When Ti4Ge2Ni5Si [C2, monoclinic] is calculated with optB88-vdW (remark: doubtful: it includes the strain energy of another functional's geometry), the ΔH_mix relative to Ti2GeSi3 (C2) and Ti2GeNi3 (C2) is 27.08 meV atom⁻¹.